Computed values

* tetragonal CaFeSn$_3$ in I4mm, #107: PBEsol formation energy -0.23 eV per atom
* trigonal Ba$_3$AsPS$_8$ in P3m1, #156: PBEsol+D3(BJ) formation energy -1.45 eV per atom
* hexagonal HfRu$_6$Zn in P$\bar{6}$m2, #187: r²SCAN formation energy 0.02 eV per atom
* cubic Rb$_2$MnHgCl$_6$ in Fm$\bar{3}$m, #225: r²SCAN (remark: not the ground state) formation energy -1.65 eV per atom
* hexagonal YNiIn in P$\bar{6}$2m, #189: HSE06 (remark: doubtful: it includes the strain energy of another functional's geometry) formation energy -0.59 eV per atom
* monoclinic Sr$_7$Ca$_3$ in C2/m, #12: PET-OMAD-S (machine-learned potential) formation energy 0.01 eV per atom
* Au5Ag4Al in P4/mmm: r²SCAN formation energy -0.14 eV per atom
* rhombohedral MnPt$_2$Al$_4$ in R$\bar{3}$m, #166: MACE-MPA-0 (machine-learned potential) formation energy -0.81 eV per atom
* tetragonal TaAu$_2$Cu in P4/mmm, #123: r²SCAN formation energy -0.05 eV per atom
* orthorhombic PbFe$_2$SnO$_6$ in Pmn2$_1$, #31: r²SCAN (remark: not the ground state; doubtful: it includes the strain energy of another functional's geometry) formation energy -1.46 eV per atom
* orthorhombic VOF$_3$ in Cmc2$_1$, #36: r2SCAN+D3(BJ) formation energy -2.84 eV per atom
* triclinic Zn$_3$Cd$_3$S$_4$Se$_2$ in P1, #1: PET-OMat-S (machine-learned potential) formation energy -0.68 eV per atom